Q: What does r2SCAN+rVV10 give for GeP (space group No. 164)?
A: The interband imaginary permittivity ε″ at 3 eV is 6.4 and the interband imaginary permittivity ε″ at 5 eV is 20.

Task: estimate the r2SCAN+rVV10 result for C10H14N2O4S (space group No. 2).
Answer: CBM effective mass 5.20 mₑ

Task: estimate the r²SCAN result for Sr2Cu4SbAs3 (space group No. 115).
Answer: total DOS at the Fermi energy calculated with SOC 0.29 per eV per atom

Q: What does r²SCAN give for Na7Al3O8 (space group No. 2)?
A: The mean Na Bader volume is 8.9 Å³, the mean Al Bader volume is 3.6 Å³ and the mean O Bader volume is 19.5 Å³.

Q: What does r2SCAN+rVV10 shifted to the HSE06 gap give for HoSI (space group No. 59)?
A: The static refractive index n(0) is 2.18, the high-frequency dielectric constant ε∞ is 4.75, the index of refraction at 589 nm is 2.29, the birefringence in the long-wavelength limit is 0.094, the Δn at 589 nm is 0.120 and the Abbe number is 15.

Q: What does r²SCAN give for La3Ir4Ga7 (space group No. 12)?
A: The CIELAB lightness is 79, the redness (a*) is -1, the color parameter b* is 4 and the CIE 1976 a,b chroma is 4.

Task: estimate the r2SCAN+rVV10 result for Ac4NiRhBr2 (space group No. 10).
Answer: free-carrier plasma energy without interband screening 2.71 eV, minimum unscreened plasma energy over polarizations 0.85 eV, lowest plasmon frequency 11.26 eV, αs (opaque sample) 55 %, T_lum (film thickness 10 nm) 51 % and hyperbolic bandwidth 0.06 eV

Q: What does r2SCAN+rVV10 give for Rb3Ce2BiSe6 (space group No. 12)?
A: The mean Rb Bader volume is 28.8 Å³, the mean Ce Bader volume is 21.6 Å³, the mean Bi Bader volume is 24.4 Å³ and the mean Se Bader volume is 39.3 Å³.

Task: estimate the r2SCAN+U result for NiV3(PO4)6 (space group No. 1).
Answer: energy above the convex hull 60 meV per atom and crystallographic density Dx 3.09 g/cm3

Q: What does r²SCAN give for ScRuAgIn (space group No. 216)?
A: The E_f is -0.28 eV atom⁻¹.

Q: What does HSE give for Fe3GaN (space group No. 166)?
A: The computed bandgap energy is 0.00 eV.

Task: estimate the r2SCAN+U result for NbW3(PO4)6 (space group No. 1).
Answer: volume per atom 14.1 Å³ per atom

Task: estimate the r²SCAN result for AmGeF7 (space group No. 4).
Answer: average Am Bader charge 2.40 e, average Ge Bader charge 2.84 e and average F Bader charge -0.75 e

Task: estimate the HSE result for alpha-Sr3(PO4)2.
Answer: computed bandgap energy 7.44 eV

Q: What does HSE give for SrPdIn2Sn (space group I4mm)?
A: The computed bandgap energy is 0.00 eV.

Task: estimate the r²SCAN result for SrCaPdPt (space group No. 38).
Answer: CIELAB lightness 73, redness (a*) 1, color parameter b* -1 and CIE 1976 a,b chroma 2